Task: estimate the r2SCAN result for Heusler Ru2NbGa (Fm-3m).
Answer: formation energy -0.6 eV per atom

Task: estimate the r2SCAN result for alpha-chromium (no spin).
Answer: formation energy 0.3 eV per atom

Q: What does r2SCAN give for NiAs-type nickel polonide?
A: The formation energy is 0.0 eV per atom.

Q: What does PBE give for tetragonal CsAu2Al2 (I4/mmm, tetragonal)?
A: The formation energy is -0.3 eV per atom.

Task: estimate the PBE result for tetragonal silver zinc tin sulfide (Ag2ZnSnS4) (I-42m, tetragonal).
Answer: formation energy -0.4 eV per atom

Task: estimate the r2SCAN result for orthorhombic Cs2PtSn (Cmcm, orthorhombic).
Answer: formation energy -0.3 eV per atom

Q: What does PBE give for monoclinic Be2GaF7 (P2_1, monoclinic)?
A: The formation energy is -3.0 eV per atom.

Task: estimate the r2SCAN result for orthorhombic BaTl2 (Imma, orthorhombic).
Answer: formation energy -0.5 eV per atom

Task: estimate the r2SCAN result for MgMn6In4Ge2 (Amm2).
Answer: formation energy -0.1 eV per atom

Task: estimate the r2SCAN+U result for orthorhombic MnTi5Sb2O16 (Pmmm, orthorhombic).
Answer: formation energy -2.7 eV per atom

Q: What does r2SCAN give for BaGd2Th2O8 (R-3m)?
A: The formation energy is -3.8 eV per atom.

Experiment gives Cs2O (hexagonal, R-3m) a formation enthalpy of -346 kJ/mol (298 K).
Q: What does PBE give for cubic cesium oxide (Cs2O) (Fd-3m, cubic)?
A: The formation energy is -1.0 eV per atom.

Q: What does PBE give for tetragonal MnPtAu2 (I4/mmm, tetragonal)?
A: The formation energy is -0.1 eV per atom.

Q: What does r2SCAN+U give for rhombohedral NiAl2GeO6 (R3, rhombohedral)?
A: The formation energy is -2.5 eV per atom.

Task: estimate the r2SCAN result for monoclinic thallium metavanadate (TlVO3) (Cm, monoclinic).
Answer: formation energy -2.1 eV per atom

Q: What does r2SCANh give for Tl3AsO4 (I-42m)?
A: The formation energy is -1.1 eV per atom.